Within DFT-PBEsol, BaZnO2 (space group P3121, No. 152) (-1% uniaxial deformation along [0001]) is found to have a me* of 0.37 mₑ.
Within HSE06+D3(BJ), SnH3BrClF (space group Pnma, No. 62) is found to have a volume per atom of 21 Å^3/atom.
Within PET-OMAD-S (machine-learned potential), BaPt3Cu2 (space group P6/mmm, No. 191) is found to have a bulk modulus B of 133 GPa.
Within DFT-r2SCAN, FePt3Pd12 (space group P4/mmm, No. 123) (at 10 GPa) is found to have a magnetic moment per atom of 0.5 μB/atom.
CrB-type ZrSi (+1.5% uniaxial deformation along [100]) was studied in r²SCAN-L, where its calculated bandgap equals 0.0 eV. When unstrained ZrSi (B27, Pnma) is measured, the band gap is 0 eV (metallic, no gap).
Within DFT-PBEsol, Rh5Pt (space group P-62m, No. 189) is found to have a density of states within about 0.2 eV of the Fermi energy of 1.742 states/eV per atom, a Hill shear modulus of 109.5 GPa, a modulus of elasticity (Hill average) of 292.0 GPa, a c11 of 479.4 GPa, a c12 of 182.2 GPa and a c13 of 214.1 GPa.
Within MACE-MPA-0 (machine-learned potential), Ag3Sn2 (space group C2/m, No. 12) (remark: doubtful) is found to have a lowest Γ-point phonon frequency excluding acoustic modes (imaginary reported as negative) of -35.53 cm⁻¹.
CaPt2AlSn (space group P4/nmm) (+1% uniaxial strain along [110]) was studied in DFT-r2SCAN, where its density of states within about 0.2 eV of the Fermi energy equals 0.531 states/eV per atom, its strain energy equals -0.064 meV atom⁻¹ and its stress along the uniaxial loading direction (positive for tension) equals 0.109 GPa.
Within DFT-PBEsol, AgZn5 (space group P4/mmm, No. 123) is found to have a lowest Γ-point phonon frequency excluding acoustic modes (imaginary reported as negative) of 54.65 cm⁻¹.
MgZnHfO4 (space group Imma, No. 74) was studied in DFT-HSE06 (remark: doubtful: it includes the strain energy of another functional's geometry), where its ΔHf equals -2.8 eV atom⁻¹.
Within DFT-PBEsol, In4AlP2Sb3 (space group C2, No. 5) is found to have a volume per atom of 23 Å^3/atom.
Ba2SnGeO6 (space group P4/mmm) (-1.2% biaxial strain in the (001) plane) was studied in rigid-ion Morse (force field), where its strain energy equals 3.136 meV atom⁻¹ and its average in-plane normal stress (+ tensile, − compressive) equals -3.271 GPa.